Computed values

r2SCAN+U predicts that Fe5O8 [C2/m] (at 600 K) has a phonon thermal conductivity in the a direction inside one 100 nm grain of 2.2 W m⁻¹ K⁻¹, a b-axis lattice thermal conductivity of a single 100 nm grain of 3.1 W m⁻¹ K⁻¹ and a lattice thermal conductivity along the c axis within a single 100 nm grain of 3.2 W m⁻¹ K⁻¹.
r2SCAN meta-GGA predicts that the magnesium cadmium zinc oxide MgCd2ZnO4 [Imma] (T = 300 K) has a phonon thermal conductivity in the a direction inside one 100 nm grain of 3.6 W m⁻¹ K⁻¹, a b-axis lattice thermal conductivity of a single 100 nm grain of 3.2 W m⁻¹ K⁻¹ and a lattice thermal conductivity along the c axis within a single 100 nm grain of 3.0 W m⁻¹ K⁻¹.
r2SCAN+rVV10 gives ZrSnSeS3 [Pmn2_1] (T = 300 K) a phonon thermal conductivity in the a direction inside one 100 nm grain of 3.5 W m⁻¹ K⁻¹, a b-axis lattice thermal conductivity of a single 100 nm grain of 2.0 W m⁻¹ K⁻¹ and a lattice thermal conductivity along the c axis within a single 100 nm grain of 0.56 W m⁻¹ K⁻¹.
r2SCAN+rVV10 gives CrMoSe2S2 [P-6m2] (at 600 K) a phonon thermal conductivity in the a direction inside one 100 nm grain of 18 W m⁻¹ K⁻¹, a b-axis lattice thermal conductivity of a single 100 nm grain of 18 W m⁻¹ K⁻¹ and a lattice thermal conductivity along the c axis within a single 100 nm grain of 0.38 W m⁻¹ K⁻¹.